DFT results

Formula; Space group; Method; Mean atomic volume [Å³/atom]
triclinic Nb2Hf2C3; P-1; GGA-PBEsol; 13.1